Simulation summary

r2SCAN+D4 predicts that AgCs5O2Te (space group P4/mmm, #123) (remark: doubtful) has an orientationally averaged effective hole mass (harmonic average) of 1.740 m₀.

GAM predicts that ordered Ge0.5Sn0.5SSe (space group Cm, #8) (remark: doubtful) has an orientationally averaged effective hole mass (harmonic average) of 0.628 m₀.

TASK gives GaBiIn2S6 (space group Cm) an orientationally averaged effective hole mass (harmonic average) of 0.916 m₀.

PBEsol gives ordered In0.5Al0.5As0.75Sb0.25 (space group Pmm2, #25) an orientationally averaged effective hole mass (harmonic average) of 0.077 m₀, an isotropic shear modulus μ (Hill approximation) of 29.51 GPa, an E_VRH of 75.85 GPa, a Poisson's ratio (Hill) of 0.285 and an empirical Vickers hardness estimate of 4.456 GPa.

PBEsol gives ScInAl2N4 (space group Cm) (remark: doubtful) an orientationally averaged effective hole mass (harmonic average) of 0.688 m₀.

r²SCAN predicts that Cl5Fr2Na3 (space group C2/m, #12) (remark: doubtful) has an orientationally averaged effective hole mass (harmonic average) of 3.835 m₀.

BEEF-vdW gives ordered Cd0.75Zn0.25S0.125Se0.875 (space group P3m1, #156) an orientationally averaged effective hole mass (harmonic average) of 0.235 m₀.

r²SCAN gives RbRhSe2 (space group R-3m) an orientationally averaged effective hole mass (harmonic average) of 1.122 m₀.

HSE06 gives ordered Sr1.5Ca0.5HgGe (space group P-4m2, #115) (remark: doubtful: the gap is so narrow that the bands may be inverted) an orientationally averaged effective hole mass (harmonic average) of 0.053 m₀.

r²SCAN predicts that AsO3Y (space group R3m, #160) (remark: doubtful) has an orientationally averaged effective hole mass (harmonic average) of 2.903 m₀.

r2SCAN+D4 gives Ag2La3LiO6 (space group C2/m, #12) (remark: doubtful) an orientationally averaged effective hole mass (harmonic average) of 2.139 m₀.

r²SCAN predicts that ZrGeO4 (space group I-4m2) has an orientationally averaged effective hole mass (harmonic average) of 4.723 m₀.

PBEsol+D3 predicts that BaS2Sn (space group Pm, #6) has an orientationally averaged effective hole mass (harmonic average) of 0.299 m₀.

LDA predicts that CdSe2Te4Zn5 (space group P3m1, #156) has an orientationally averaged effective hole mass (harmonic average) of 0.200 m₀.

PBEsol predicts that CsS2Sc (space group R-3m, #166) has an orientationally averaged effective hole mass (harmonic average) of 0.486 m₀, an isotropic shear modulus μ (Hill approximation) of 31.55 GPa, an E_VRH of 78.46 GPa, an elastic constant C11 of 91.30 GPa and an elastic constant C12 of 26.26 GPa.

r²SCAN gives Al2Ge2O7 (space group C2/m, #12) (remark: doubtful) an orientationally averaged effective hole mass (harmonic average) of 1.768 m₀.